Calculated properties

| Crystal | Symmetry | Case | Theory | Remark | net spin moment [μB per atom] |
|---|---|---|---|---|---|
| FeRh2Al8 | #71 | (001) slab, 5.3 Å film | DFT-HSE06 | not the ground state; doubtful | 0.10 |
| FeAuZn | #129 | (110) slab, 8.3 Å film | DFT-r2SCAN | - | 0.92 |
| WFePt2 | #123 | - | r2SCAN+rVV10 | - | 0.88 |
| ScTiCo2 | #123 | (110) slab, 4.2 Å film | DFT-r2SCAN | doubtful | 0.10 |
| Fe3As | #194 | (0001) slab, 6.3 Å film | BEEF-vdW | - | 1.95 |
| BaIrPdO6 | #149 | - | BEEF-vdW | - | 0.33 |
| LiVF4 | Cmmm | - | DFT (LDA) | - | 0.33 |
| FePb2 | #140 | - | DFT-PBEsol | - | 0.79 |